compound & system & theory & mean length of its Hf-O bonds to the surface (before the kick) [Å] & mean length of its Cl-Hf bonds to the surface (before the kick) [Å] & mean Hf-Cl bond length within the group (before the kick) [Å] & total Bader charge of the group (before the kick) [e] & Bader charge of the kicked Hf (before the kick) [e] & mean Bader charge of the Hf bonded to it (before the kick) [e] \\
\hline
initially bare monoclinic HfO2(-111), then modified (O replaced by 2 Cl: 0.8 per nm²) & recoil ejection of HfCl2 from the surface, kick along the outward normal to the group HfCl2 as a whole with ligands that it shared with its neighbours, which has 5 Hf-O and 3 Cl-Hf bonds to the surface and whose Hf lies 1.77 Å below the highest atom, 1.31 nm² cell at 0 K & DFT-r2SCAN & 2.12 & 2.82 & 2.76 & 1.22 & 2.61 & 2.60 \\